First-principles data

With r2SCAN, we obtain for an O atom (bonded to 1 In and 2 Ga; 3.63 Å from the defect) at interstitial H (charge -1; as a hydroxyl; nearest metals Ga at 2.5 Å, In at 2.6 Å, Zn at 2.8 Å, In at 3.0 Å and In at 3.1 Å) in amorphous InGaZnO4 of low density (5.24 g/cm³) (remark: not checked against measurements; a learned potential made the glass; metals trap two of the electrons, and in HSE06 such forms are almost never as stable as charge +1; without the cell's charged background, about 0.2 eV higher per unit of positive charge; with the core hole its sign may differ) an initial-state O 1s binding-energy shift (relative to its element's mean in the defect-free film) of -0.48 eV and an initial-state O 1s binding-energy shift (relative to the same atom without the defect) of 0.10 eV.